We ran GGA-PBEsol on YNiSi [Pnma, #62] (compare: structure) and found that its band gap in PBEsol is 0.00 eV.

When cubic pyrochlore Cd₂Nb₂O₇ (compare: mixture) is calculated with GGA-PBEsol, the band gap in PBEsol is 1.97 eV.

When YIn(AsO₄)₂ [I-4m2, #119] (compare: mixture) is calculated with GGA-PBEsol, the band gap in PBEsol is 2.60 eV.

When VSe5 [Cmcm] (compare: elements) is calculated with GGA-PBEsol, the band gap in PBEsol is 0.00 eV.